Formula, Space group, Case, Functional, "Static permittivity, as AMSET was given it", Polar phonon's effective energy [meV]
Sr10Au5Bi2Sb3, I4/mmm, "temperature: 600, bands: hse06, carriers: electrons, doping: 19", phonons at Γ and the response to a field (r²SCAN+rVV10), 30.5, 16
tetradymite-type Bi2Te2Se, R-3m, "temperature: 600, bands: hse06, carriers: holes, doping: 19", phonons at Γ and the response to a field (r²SCAN+rVV10), 60.1, 18
CoSbS, Pbca, "temperature: 900, bands: hse06, carriers: electrons, doping: 19", phonons at Γ and the response to a field (r²SCAN), 26.4, 30
Ga2Te3, Cc, -, phonons at Γ and the response to a field (r²SCAN+rVV10), 13.2, 18
SrGe2As2, P4_2mc, "temperature: 300, bands: hse06, carriers: holes, doping: 19", phonons at Γ and the response to a field (r²SCAN), 21.1, 16
In4Ga4GeSiTe8, P-4, "temperature: 600, bands: hse06, carriers: electrons, doping: 19", phonons at Γ and the response to a field (r²SCAN+rVV10), 13.0, 20
Ag2In2Te3Se, C2, "temperature: 900, bands: hse06, carriers: holes, doping: 19", phonons at Γ and the response to a field (r²SCAN), 12.3, 20
TlCuO, I-4m2, "temperature: 300, bands: hse06, carriers: holes, doping: 19", phonons at Γ and the response to a field (r²SCAN+U), 13.5, 21